Relaxed structures from a DFT study of Se on C's site in C (Fd-3m)

They can include metastable forms and reference structures, such as a clean host or a free molecule. Learned potentials proposed many of the starting structures, and made any amorphous part.

A periodic cell (C215Se, charge -2), relaxed in HSE06:
216
Lattice="0 0 10.6793 0 -10.6793 0 10.6793 0 0" pbc="T T T"
C 4.004 -10.235 0.438
C 2.231 -8.451 0.447
C 5.788 -8.453 0.433
C 0.447 -6.67 0.446
C 4.006 -6.677 0.445
C 7.566 -6.676 0.435
C 2.223 -4.896 0.447
C 5.782 -4.901 0.446
C 9.344 -4.894 0.442
C 0.447 -3.114 0.444
C 7.562 -3.115 0.447
C 5.777 -1.333 0.449
C 0.466 -10.229 0.468
C 7.567 -10.222 0.452
C 9.35 -8.437 0.458
C 3.994 -3.117 0.452
C 2.222 -1.335 0.45
C 9.353 -1.329 0.455
C 3.118 -9.343 1.331
C 6.674 -9.328 1.326
C 10.24 -9.336 1.342
C 1.337 -7.562 1.336
C 4.896 -7.566 1.33
C 8.458 -7.552 1.333
C 3.115 -5.786 1.335
C 6.676 -5.797 1.323
C 10.235 -5.782 1.334
C 1.335 -4.006 1.334
C 4.892 -4.007 1.337
C 8.456 -4.009 1.327
C 3.107 -2.226 1.332
C 6.671 -2.224 1.334
C 10.245 -2.226 1.328
C 1.343 -0.442 1.339
C 4.889 -0.44 1.328
C 8.455 -0.439 1.338
C 2.222 -10.233 2.218
C 5.781 -10.211 2.202
C 9.346 -10.227 2.224
C 0.447 -8.45 2.228
C 4.005 -8.45 2.22
C 7.567 -8.438 2.216
C 2.226 -6.673 2.225
C 5.785 -6.679 2.223
C 9.346 -6.674 2.222
C 0.447 -4.894 2.222
C 4.005 -4.896 2.226
C 7.562 -4.917 2.205
C 2.225 -3.115 2.221
C 5.786 -3.117 2.223
C 9.362 -3.114 2.202
C 0.454 -1.332 2.216
C 3.988 -1.336 2.212
C 7.561 -1.333 2.218
C 1.336 -9.342 3.111
C 4.885 -9.337 3.107
C 8.45 -9.321 3.101
C 3.114 -7.563 3.112
C 6.674 -7.564 3.118
C 10.237 -7.561 3.115
C 1.335 -5.784 3.113
C 4.895 -5.788 3.115
C 8.459 -5.796 3.108
C 3.113 -4.006 3.114
C 6.686 -4.029 3.091
C 10.24 -4.007 3.107
C 1.336 -2.228 3.102
C 4.882 -2.221 3.102
C 8.48 -2.238 3.082
C 3.092 -0.442 3.099
C 6.658 -0.408 3.079
C 10.245 -0.446 3.101
C 7.648 -3.215 3.894
C 5.696 -1.243 3.916
C 0.449 -10.231 3.998
C 3.951 -10.218 3.976
C 7.576 -10.212 3.987
C 5.784 -8.459 4.011
C 2.218 -8.448 4.002
C 9.348 -8.448 4.004
C 0.449 -6.676 4.005
C 4.003 -6.678 4.004
C 7.566 -6.677 4.008
C 2.222 -4.897 4.004
C 5.785 -4.9 4.006
C 9.359 -4.921 3.996
C 0.453 -3.108 3.988
C 3.996 -3.117 4.007
C 2.209 -1.338 3.995
C 9.354 -1.32 3.991
C 4.802 -0.413 4.836
C 8.487 -0.378 4.825
C 6.671 -9.363 4.908
C 3.093 -9.334 4.887
C 10.254 -9.332 4.892
C 1.337 -7.561 4.892
C 4.892 -7.567 4.896
C 8.456 -7.568 4.9
C 3.105 -5.797 4.894
C 6.676 -5.783 4.9
C 10.242 -5.793 4.891
C 1.327 -4.009 4.889
C 4.868 -4.029 4.903
C 8.498 -4.026 4.874
C 3.087 -2.234 4.887
C 10.232 -2.23 4.884
C 1.325 -0.447 4.892
Se 6.924 -1.981 5.155
C 5.678 -10.236 5.747
C 9.407 -3.15 5.719
C 2.211 -10.232 5.781
C 9.366 -10.218 5.765
C 7.575 -8.467 5.804
C 0.455 -8.442 5.782
C 3.988 -8.448 5.784
C 2.221 -6.679 5.784
C 5.786 -6.681 5.788
C 9.347 -6.669 5.787
C 0.45 -4.905 5.787
C 3.98 -4.921 5.784
C 7.564 -4.882 5.787
C 2.204 -3.127 5.783
C 3.951 -1.354 5.773
C 0.434 -1.338 5.785
C 5.66 -3.213 5.877
C 6.26 -0.676 6.477
C 10.228 -3.994 6.649
C 1.335 -9.337 6.676
C 4.864 -9.342 6.666
C 8.542 -9.294 6.694
C 3.109 -7.564 6.673
C 6.68 -7.574 6.676
C 10.257 -7.541 6.679
C 1.335 -5.792 6.673
C 4.889 -5.797 6.68
C 8.45 -5.774 6.675
C 3.076 -4.036 6.68
C 6.647 -4.017 6.712
C 4.764 -2.309 6.715
C 1.32 -2.229 6.674
C 3.09 -0.45 6.671
C 10.242 -0.442 6.686
C 7.547 -0.668 6.875
C 8.227 -1.897 6.985
C 0.453 -10.225 7.569
C 3.978 -10.235 7.565
C 5.8 -8.483 7.553
C 2.222 -8.449 7.566
C 9.393 -8.415 7.569
C 0.451 -6.66 7.563
C 4.006 -6.687 7.565
C 7.566 -6.674 7.567
C 2.209 -4.913 7.565
C 5.777 -4.914 7.588
C 9.334 -4.872 7.555
C 3.924 -3.162 7.589
C 0.438 -3.118 7.564
C 7.508 -3.066 7.625
C 5.605 -1.411 7.573
C 2.207 -1.34 7.568
C 7.817 -10.198 7.659
C 9.406 -1.296 7.676
C 6.717 -9.384 8.436
C 10.228 -5.77 8.45
C 3.106 -9.343 8.455
C 10.266 -9.321 8.476
C 1.34 -7.554 8.458
C 4.905 -7.582 8.451
C 8.467 -7.556 8.454
C 3.113 -5.794 8.457
C 6.671 -5.793 8.464
C 1.325 -4.011 8.454
C 4.869 -4.019 8.47
C 8.44 -3.978 8.456
C 3.078 -2.24 8.471
C 6.604 -2.217 8.493
C 10.257 -2.226 8.481
C 4.841 -0.462 8.463
C 1.334 -0.442 8.462
C 8.592 -0.378 8.604
C 5.793 -10.256 9.326
C 2.222 -10.231 9.349
C 4.008 -8.46 9.34
C 7.578 -8.459 9.342
C 2.228 -6.674 9.346
C 5.788 -6.686 9.345
C 9.346 -6.664 9.344
C 0.439 -4.892 9.344
C 7.56 -4.887 9.345
C 9.419 -10.194 9.437
C 0.462 -8.439 9.353
C 3.997 -4.907 9.352
C 2.208 -3.122 9.355
C 5.748 -3.115 9.372
C 9.343 -3.108 9.353
C 0.462 -1.335 9.367
C 3.972 -1.34 9.361
C 7.57 -1.307 9.376
C 4.901 -9.351 10.22
C 1.343 -9.338 10.243
C 3.119 -7.566 10.234
C 6.681 -7.57 10.226
C 10.239 -7.553 10.238
C 1.334 -5.783 10.234
C 4.893 -5.793 10.236
C 8.453 -5.778 10.231
C 3.108 -4.01 10.239
C 6.664 -4.004 10.24
C 10.231 -4.003 10.236
C 1.337 -2.227 10.246
C 8.452 -2.218 10.245
C 3.102 -0.446 10.241
C 6.674 -0.44 10.245
C 8.475 -9.324 10.262
C 4.872 -2.227 10.25
C 10.273 -0.432 10.278

A periodic cell (C215Se, charge -1, net moment 1 μB), relaxed in HSE06:
216
Lattice="0 0 10.6793 0 -10.6793 0 10.6793 0 0" pbc="T T T"
C 1.93 -4.745 0.148
C 0.442 -10.236 0.441
C 4.004 -10.24 0.445
C 7.564 -10.237 0.447
C 2.224 -8.46 0.443
C 9.338 -8.46 0.44
C 4.091 -6.787 0.358
C 0.418 -6.674 0.421
C 7.566 -6.676 0.447
C 9.332 -4.891 0.433
C 0.391 -3.076 0.417
C 7.564 -3.109 0.449
C 2.221 -1.34 0.44
C 9.332 -1.323 0.442
C 5.801 -8.469 0.452
C 5.789 -4.898 0.471
C 3.983 -3.142 0.466
C 5.783 -1.339 0.451
C 6.683 -9.353 1.337
C 10.226 -9.353 1.332
C 3.115 -9.347 1.335
C 1.314 -7.587 1.334
C 4.916 -7.586 1.336
C 8.455 -7.568 1.334
C 6.686 -5.786 1.348
C 10.224 -5.786 1.32
Se 3.115 -5.506 1.335
C 1.263 -3.973 1.262
C 8.455 -4.002 1.334
C 3.115 -2.235 1.334
C 6.697 -2.205 1.346
C 10.213 -2.206 1.323
C 1.335 -0.449 1.331
C 4.896 -0.449 1.338
C 8.455 -0.438 1.334
C 4.968 -3.973 1.407
C 2.226 -10.24 2.224
C 5.789 -10.236 2.228
C 9.346 -10.238 2.222
C 0.429 -8.47 2.217
C 4.006 -8.46 2.226
C 7.572 -8.459 2.228
C 5.812 -6.674 2.248
C 9.344 -6.677 2.221
C 0.442 -4.899 2.198
C 7.578 -4.891 2.236
C 2.248 -3.142 2.202
C 9.346 -3.11 2.22
C 0.448 -1.339 2.217
C 4.01 -1.34 2.229
C 7.578 -1.322 2.227
C 2.137 -6.791 2.313
C 5.839 -3.076 2.251
C 4.302 -4.745 2.52
C 1.336 -9.351 3.114
C 4.899 -9.346 3.118
C 8.46 -9.347 3.116
C 3.116 -7.587 3.135
C 6.69 -7.569 3.124
C 10.232 -7.567 3.113
C 1.324 -5.794 3.126
C 8.464 -5.785 3.118
C 6.714 -3.994 3.145
C 10.24 -4.007 3.104
C 1.346 -2.24 3.103
C 4.915 -2.208 3.134
C 8.465 -2.219 3.118
C 3.119 -0.449 3.115
C 6.683 -0.44 3.12
C 10.241 -0.447 3.111
C 5.002 -5.773 3.221
C 3.188 -3.973 3.187
C 0.449 -10.238 4.001
C 4.009 -10.236 4.008
C 7.57 -10.232 4.007
C 2.233 -8.47 4.021
C 5.791 -8.456 4.01
C 9.348 -8.457 4.004
C 0.433 -6.675 4.017
C 4.028 -6.674 4.031
C 7.581 -6.676 4.017
C 2.252 -4.899 4.008
C 9.352 -4.894 4.004
C 0.455 -3.121 3.994
C 7.587 -3.107 4.018
C 2.232 -1.339 4.002
C 5.796 -1.325 4.015
C 9.353 -1.333 4.002
C 5.864 -4.899 4.083
C 4.033 -3.076 4.058
C 3.118 -9.353 4.903
C 6.679 -9.345 4.899
C 10.238 -9.347 4.891
C 1.337 -7.567 4.897
C 4.904 -7.569 4.909
C 8.462 -7.568 4.897
C 3.129 -5.786 4.905
C 6.72 -5.783 4.939
C 10.232 -5.786 4.897
C 1.346 -4.007 4.889
C 4.926 -3.995 4.933
C 8.468 -4.001 4.901
C 3.127 -2.206 4.916
C 6.685 -2.22 4.904
C 10.241 -2.226 4.888
C 1.338 -0.447 4.888
C 4.901 -0.44 4.902
C 8.46 -0.444 4.895
C 2.228 -10.238 5.783
C 5.788 -10.232 5.79
C 9.347 -10.234 5.782
C 0.446 -8.457 5.781
C 4.009 -8.46 5.791
C 7.568 -8.455 5.787
C 2.228 -6.677 5.785
C 5.798 -6.676 5.8
C 9.344 -6.675 5.785
C 0.446 -4.894 5.777
C 4.017 -4.891 5.797
C 7.586 -4.894 5.805
C 2.23 -3.11 5.783
C 5.799 -3.107 5.806
C 9.349 -3.112 5.78
C 0.447 -1.333 5.776
C 4.008 -1.323 5.797
C 7.569 -1.331 5.788
C 1.334 -9.347 6.669
C 4.897 -9.347 6.68
C 8.455 -9.345 6.674
C 3.115 -7.568 6.674
C 6.678 -7.568 6.681
C 10.232 -7.568 6.667
C 1.331 -5.785 6.666
C 4.899 -5.785 6.683
C 8.455 -5.783 6.674
C 3.115 -4.002 6.674
C 6.682 -4.001 6.687
C 10.228 -4.001 6.661
C 1.332 -2.219 6.664
C 4.899 -2.219 6.684
C 8.455 -2.223 6.674
C 3.115 -0.438 6.674
C 6.676 -0.444 6.679
C 10.234 -0.444 6.669
C 0.433 -6.676 7.548
C 9.324 -4.894 7.543
C 0.432 -3.107 7.542
C 0.443 -10.232 7.559
C 4.003 -10.237 7.565
C 7.563 -10.234 7.566
C 2.221 -8.459 7.557
C 5.785 -8.457 7.568
C 9.342 -8.455 7.561
C 4.002 -6.676 7.563
C 7.566 -6.675 7.563
C 2.214 -4.891 7.551
C 5.784 -4.894 7.571
C 4.001 -3.109 7.565
C 7.561 -3.112 7.568
C 2.223 -1.322 7.551
C 5.783 -1.333 7.572
C 9.341 -1.331 7.56
C 3.113 -9.353 8.446
C 10.23 -9.345 8.45
C 1.326 -7.569 8.439
C 3.101 -5.786 8.443
C 10.19 -5.783 8.409
C 1.305 -3.994 8.415
C 8.442 -4.001 8.447
C 3.103 -2.205 8.432
C 10.225 -2.22 8.444
C 1.33 -0.44 8.446
C 6.672 -9.346 8.457
C 4.894 -7.567 8.451
C 8.448 -7.568 8.451
C 6.678 -5.786 8.451
C 4.885 -4.006 8.459
C 6.669 -2.225 8.46
C 4.892 -0.447 8.46
C 8.45 -0.444 8.453
C 2.222 -10.236 9.34
C 5.782 -10.238 9.347
C 9.339 -10.232 9.341
C 0.439 -8.456 9.338
C 3.998 -8.469 9.328
C 7.561 -8.457 9.344
C 2.202 -6.674 9.317
C 5.798 -6.674 9.331
C 9.329 -6.676 9.331
C 0.366 -4.899 9.265
C 3.979 -4.898 9.34
C 7.558 -4.894 9.345
C 2.198 -3.076 9.29
C 9.323 -3.107 9.33
C 0.435 -1.325 9.333
C 3.998 -1.339 9.346
C 7.557 -1.333 9.346
C 5.776 -3.12 9.354
C 1.228 -5.773 10.127
C 4.894 -9.35 10.235
C 1.332 -9.346 10.23
C 8.449 -9.347 10.232
C 3.114 -7.586 10.213
C 6.678 -7.567 10.235
C 10.22 -7.569 10.225
C 4.907 -5.792 10.222
C 8.446 -5.785 10.23
C 3.043 -3.973 10.161
C 6.67 -4.006 10.244
C 10.196 -3.995 10.203
C 1.315 -2.208 10.214
C 4.884 -2.239 10.245
C 8.445 -2.219 10.23
C 3.111 -0.449 10.233
C 6.669 -0.447 10.237
C 10.227 -0.44 10.228

A periodic cell (C215Se), relaxed in HSE06:
216
Lattice="0 0 10.6793 0 -10.6793 0 10.6793 0 0" pbc="T T T"
C 2.064 -4.733 0.174
C 0.438 -10.243 0.443
C 4.005 -10.237 0.445
C 7.563 -10.233 0.445
C 2.215 -8.474 0.449
C 9.338 -8.461 0.444
C 0.432 -6.681 0.438
C 4.056 -6.726 0.394
C 7.568 -6.675 0.445
C 5.804 -4.885 0.449
C 9.342 -4.895 0.437
C 0.41 -3.079 0.42
C 4.011 -3.101 0.438
C 7.573 -3.108 0.443
C 2.225 -1.332 0.437
C 5.792 -1.328 0.444
C 9.336 -1.327 0.441
C 5.79 -8.46 0.452
C 3.112 -9.357 1.337
C 10.21 -9.371 1.336
C 6.677 -9.347 1.337
C 4.903 -7.573 1.345
C 8.453 -7.569 1.335
C 6.687 -5.782 1.337
C 10.229 -5.793 1.326
C 1.298 -3.968 1.277
C 8.46 -4.003 1.332
C 3.123 -2.22 1.326
C 6.701 -2.201 1.336
C 10.222 -2.212 1.324
C 1.333 -0.451 1.332
C 4.899 -0.444 1.335
C 8.452 -0.442 1.334
C 1.283 -7.646 1.352
C 4.976 -3.953 1.352
Se 2.958 -5.628 1.491
C 2.221 -10.247 2.228
C 5.789 -10.237 2.227
C 9.335 -10.248 2.224
C 0.399 -8.506 2.227
C 4 -8.474 2.234
C 7.567 -8.459 2.227
C 5.804 -6.67 2.234
C 9.342 -6.683 2.225
C 0.451 -4.915 2.204
C 7.577 -4.891 2.228
C 2.245 -3.121 2.204
C 5.836 -3.069 2.227
C 9.35 -3.116 2.219
C 0.446 -1.341 2.219
C 4.013 -1.332 2.225
C 7.578 -1.325 2.224
C 2.064 -6.946 2.386
C 4.275 -4.734 2.386
C 1.323 -9.374 3.126
C 4.898 -9.353 3.12
C 8.451 -9.352 3.118
C 6.683 -7.568 3.12
C 10.216 -7.584 3.122
C 8.46 -5.788 3.116
C 6.704 -3.993 3.126
C 10.245 -4.015 3.105
C 1.345 -2.235 3.105
C 4.914 -2.206 3.122
C 8.465 -2.224 3.114
C 3.118 -0.451 3.116
C 10.234 -0.455 3.114
C 6.683 -0.442 3.118
C 3.098 -7.647 3.167
C 1.298 -5.843 3.152
C 4.976 -5.767 3.167
C 3.173 -3.968 3.152
C 0.44 -10.252 4.009
C 4.007 -10.243 4.012
C 7.566 -10.236 4.007
C 5.787 -8.457 4.007
C 9.336 -8.466 4.01
C 0.41 -6.7 4.04
C 4.011 -6.681 4.018
C 7.573 -6.677 4.012
C 2.245 -4.915 3.998
C 9.35 -4.9 4.004
C 0.456 -3.126 3.994
C 4.03 -3.08 4.04
C 7.582 -3.11 4.009
C 2.231 -1.341 4.004
C 5.796 -1.327 4.01
C 9.35 -1.34 4.003
C 2.223 -8.506 4.051
C 5.836 -4.893 4.051
C 3.114 -9.371 4.919
C 10.232 -9.354 4.897
C 6.676 -9.346 4.898
C 1.327 -7.584 4.913
C 4.899 -7.569 4.901
C 8.453 -7.571 4.9
C 3.123 -5.793 4.9
C 6.701 -5.784 4.919
C 10.222 -5.796 4.907
C 1.345 -4.015 4.884
C 4.914 -3.997 4.913
C 8.465 -4.005 4.895
C 3.126 -2.212 4.907
C 6.684 -2.222 4.897
C 10.241 -2.231 4.888
C 1.335 -0.455 4.895
C 4.901 -0.444 4.9
C 8.458 -0.448 4.895
C 2.226 -10.248 5.794
C 5.787 -10.233 5.788
C 9.344 -10.239 5.785
C 0.44 -8.466 5.793
C 4.006 -8.462 5.792
C 7.563 -8.457 5.788
C 2.225 -6.683 5.787
C 5.792 -6.676 5.792
C 9.336 -6.679 5.793
C 0.446 -4.9 5.779
C 4.013 -4.895 5.787
C 7.578 -4.896 5.794
C 2.231 -3.116 5.779
C 5.796 -3.11 5.793
C 9.35 -3.116 5.779
C 0.447 -1.34 5.779
C 4.009 -1.327 5.793
C 7.569 -1.334 5.785
C 1.332 -9.353 6.678
C 4.896 -9.344 6.679
C 8.453 -9.347 6.676
C 3.115 -7.569 6.676
C 6.675 -7.566 6.679
C 10.229 -7.571 6.676
C 1.333 -5.788 6.669
C 4.899 -5.785 6.676
C 8.452 -5.786 6.677
C 3.118 -4.003 6.669
C 6.683 -4.002 6.677
C 10.234 -4.005 6.664
C 1.335 -2.224 6.664
C 4.901 -2.22 6.676
C 8.458 -2.225 6.671
C 3.116 -0.442 6.677
C 6.677 -0.444 6.676
C 10.234 -0.448 6.671
C 0.44 -3.11 7.547
C 0.442 -10.236 7.563
C 4.005 -10.233 7.566
C 7.564 -10.234 7.565
C 2.222 -8.459 7.562
C 5.784 -8.454 7.568
C 9.341 -8.457 7.566
C 0.438 -6.677 7.556
C 4.005 -6.675 7.561
C 7.563 -6.674 7.566
C 2.221 -4.891 7.552
C 5.789 -4.892 7.562
C 9.335 -4.895 7.551
C 4.007 -3.108 7.556
C 7.566 -3.112 7.563
C 2.226 -1.325 7.551
C 5.787 -1.331 7.566
C 9.344 -1.334 7.56
C 1.33 -7.568 8.446
C 3.112 -5.782 8.442
C 10.21 -5.784 8.427
C 1.323 -3.993 8.425
C 4.898 -4 8.446
C 8.451 -4.002 8.446
C 3.114 -2.2 8.427
C 10.232 -2.222 8.445
C 1.332 -0.442 8.446
C 3.113 -9.347 8.452
C 6.673 -9.343 8.456
C 10.231 -9.346 8.453
C 4.892 -7.562 8.455
C 8.45 -7.566 8.454
C 6.677 -5.782 8.452
C 6.676 -2.222 8.453
C 4.896 -0.44 8.454
C 8.453 -0.444 8.452
C 2.222 -10.236 9.34
C 5.784 -10.231 9.345
C 9.341 -10.233 9.342
C 0.442 -8.457 9.342
C 3.998 -8.46 9.339
C 7.561 -8.454 9.345
C 2.215 -6.67 9.324
C 5.79 -6.668 9.339
C 9.338 -6.676 9.337
C 0.399 -4.893 9.293
C 4 -4.885 9.324
C 7.567 -4.892 9.34
C 2.223 -3.069 9.293
C 5.787 -3.112 9.342
C 9.336 -3.11 9.333
C 0.44 -1.326 9.333
C 4.006 -1.328 9.337
C 7.563 -1.331 9.342
C 1.33 -9.353 10.231
C 4.892 -9.344 10.237
C 8.45 -9.344 10.233
C 3.104 -7.573 10.226
C 6.674 -7.562 10.237
C 10.228 -7.569 10.23
C 1.283 -5.767 10.152
C 4.903 -5.774 10.226
C 8.453 -5.785 10.23
C 3.097 -3.953 10.152
C 6.683 -4 10.231
C 10.216 -3.997 10.215
C 1.327 -2.206 10.214
C 4.899 -2.219 10.23
C 8.453 -2.22 10.228
C 3.115 -0.444 10.23
C 6.675 -0.44 10.233
C 10.229 -0.444 10.228

A periodic cell (C215Se, charge +1, net moment 1 μB), relaxed in HSE06:
216
Lattice="0 0 10.6793 0 -10.6793 0 10.6793 0 0" pbc="T T T"
C 4.155 -6.825 0.232
C 0.439 -10.24 0.445
C 4.006 -10.239 0.44
C 7.572 -10.242 0.443
C 2.221 -8.47 0.442
C 5.818 -8.488 0.431
C 9.338 -8.461 0.444
C 0.426 -6.681 0.447
C 7.569 -6.676 0.44
C 5.8 -4.891 0.442
C 9.341 -4.894 0.444
C 2.139 -4.809 0.36
C 0.43 -3.1 0.447
C 4.011 -3.096 0.447
C 7.57 -3.109 0.445
C 2.224 -1.331 0.444
C 5.791 -1.329 0.444
C 9.343 -1.334 0.445
C 3.11 -9.353 1.331
C 6.688 -9.358 1.33
C 10.214 -9.364 1.336
C 1.269 -7.615 1.345
C 4.936 -7.606 1.3
C 8.452 -7.567 1.334
C 6.684 -5.78 1.331
C 10.222 -5.786 1.337
C 1.312 -3.981 1.34
C 8.456 -4.001 1.335
C 4.945 -3.938 1.345
C 3.116 -2.213 1.337
C 6.694 -2.204 1.336
C 10.228 -2.218 1.337
C 1.331 -0.446 1.335
C 4.897 -0.442 1.334
C 8.456 -0.447 1.335
Se 3.205 -5.875 1.426
C 2.219 -10.239 2.227
C 5.786 -10.233 2.223
C 9.335 -10.243 2.226
C 0.404 -8.493 2.23
C 3.993 -8.459 2.213
C 7.563 -8.456 2.223
C 5.789 -6.663 2.213
C 9.335 -6.678 2.229
C 0.426 -4.897 2.231
C 7.569 -4.889 2.227
C 2.227 -3.096 2.231
C 5.824 -3.074 2.23
C 9.342 -3.111 2.227
C 0.441 -1.332 2.227
C 4.008 -1.326 2.229
C 7.573 -1.325 2.226
C 2.012 -6.825 2.375
C 4.155 -4.682 2.376
C 1.322 -9.362 3.123
C 4.891 -9.341 3.112
C 8.448 -9.346 3.116
C 6.671 -7.561 3.112
C 10.212 -7.574 3.125
C 8.452 -5.783 3.118
C 6.692 -3.991 3.123
C 10.227 -4.001 3.12
C 1.331 -2.217 3.12
C 4.904 -2.203 3.125
C 8.457 -2.219 3.118
C 3.113 -0.442 3.118
C 6.677 -0.439 3.116
C 10.229 -0.447 3.118
C 3.08 -7.606 3.157
C 1.269 -5.795 3.165
C 4.936 -5.75 3.157
C 3.125 -3.938 3.165
C 0.437 -10.242 4.011
C 4.002 -10.233 4.007
C 7.562 -10.232 4.005
C 2.21 -8.488 4.038
C 9.333 -8.459 4.01
C 5.779 -8.449 4
C 0.404 -6.679 4.044
C 3.993 -6.663 4.01
C 7.563 -6.672 4.007
C 2.221 -4.891 4.021
C 5.818 -4.88 4.038
C 9.338 -4.893 4.011
C 0.443 -3.113 4.008
C 4.009 -3.074 4.044
C 7.572 -3.107 4.011
C 2.224 -1.329 4.011
C 5.79 -1.323 4.01
C 9.344 -1.334 4.008
C 3.109 -9.358 4.909
C 6.672 -9.342 4.892
C 10.228 -9.348 4.898
C 1.322 -7.572 4.912
C 4.891 -7.561 4.892
C 8.448 -7.566 4.897
C 3.11 -5.78 4.904
C 6.688 -5.779 4.909
C 10.214 -5.786 4.915
C 1.33 -4 4.902
C 4.902 -3.991 4.912
C 8.456 -4.001 4.9
C 3.116 -2.204 4.915
C 6.678 -2.219 4.898
C 10.233 -2.224 4.898
C 1.331 -0.447 4.9
C 4.896 -0.439 4.897
C 8.453 -0.444 4.896
C 2.222 -10.242 5.793
C 5.785 -10.232 5.782
C 9.342 -10.236 5.786
C 0.437 -8.46 5.793
C 4.002 -8.456 5.784
C 7.562 -8.455 5.782
C 2.219 -6.676 5.79
C 5.786 -6.672 5.784
C 9.334 -6.675 5.793
C 0.439 -4.894 5.791
C 4.006 -4.889 5.79
C 7.572 -4.892 5.793
C 2.224 -3.109 5.791
C 5.79 -3.107 5.793
C 9.345 -3.113 5.788
C 0.443 -1.336 5.788
C 4.005 -1.325 5.793
C 7.566 -1.332 5.786
C 1.331 -9.349 6.677
C 4.896 -9.346 6.669
C 8.453 -9.346 6.674
C 3.113 -7.567 6.672
C 6.677 -7.566 6.669
C 10.229 -7.568 6.677
C 1.331 -5.785 6.676
C 4.897 -5.783 6.672
C 8.456 -5.784 6.677
C 3.115 -4.001 6.676
C 6.679 -4.001 6.677
C 10.233 -4.003 6.678
C 1.333 -2.224 6.678
C 4.898 -2.219 6.677
C 8.456 -2.223 6.676
C 3.115 -0.447 6.677
C 6.676 -0.444 6.674
C 10.233 -0.446 6.676
C 0.443 -10.237 7.566
C 4.005 -10.243 7.555
C 7.566 -10.236 7.562
C 2.224 -8.461 7.559
C 5.79 -8.46 7.553
C 9.344 -8.457 7.564
C 0.441 -6.677 7.562
C 4.008 -6.678 7.556
C 7.573 -6.675 7.555
C 2.224 -4.894 7.561
C 5.791 -4.893 7.559
C 9.343 -4.895 7.564
C 0.444 -3.113 7.565
C 4.007 -3.111 7.562
C 7.567 -3.113 7.566
C 2.225 -1.334 7.564
C 5.787 -1.334 7.564
C 9.345 -1.335 7.565
C 3.116 -9.364 8.434
C 6.678 -9.348 8.449
C 1.331 -7.569 8.447
C 4.904 -7.574 8.433
C 8.457 -7.568 8.449
C 3.116 -5.786 8.443
C 6.694 -5.786 8.434
C 10.228 -5.786 8.448
C 1.334 -4.004 8.45
C 4.9 -4.001 8.447
C 3.116 -2.218 8.448
C 4.898 -0.447 8.449
C 10.233 -9.347 8.454
C 8.457 -4.003 8.454
C 6.678 -2.224 8.454
C 10.234 -2.225 8.455
C 1.333 -0.448 8.454
C 8.456 -0.446 8.453
C 2.224 -10.24 9.339
C 5.79 -10.242 9.337
C 9.345 -10.237 9.343
C 0.443 -8.457 9.342
C 4.009 -8.494 9.304
C 7.572 -8.46 9.337
C 2.227 -6.681 9.326
C 5.824 -6.679 9.304
C 9.342 -6.677 9.341
C 0.43 -4.896 9.33
C 4.011 -4.897 9.326
C 7.57 -4.894 9.339
C 2.226 -3.1 9.33
C 5.787 -3.113 9.342
C 9.344 -3.113 9.343
C 0.444 -1.335 9.343
C 4.007 -1.332 9.341
C 7.567 -1.336 9.343
C 1.33 -9.351 10.23
C 4.902 -9.362 10.221
C 8.456 -9.349 10.231
C 3.125 -7.615 10.168
C 6.692 -7.572 10.221
C 10.227 -7.569 10.231
C 1.312 -5.789 10.211
C 4.945 -5.795 10.168
C 8.456 -5.785 10.231
C 3.119 -3.981 10.211
C 6.681 -4 10.23
C 10.229 -4.004 10.234
C 1.334 -2.22 10.234
C 4.9 -2.217 10.231
C 8.457 -2.224 10.233
C 3.115 -0.446 10.231
C 6.68 -0.447 10.231
C 10.233 -0.448 10.233
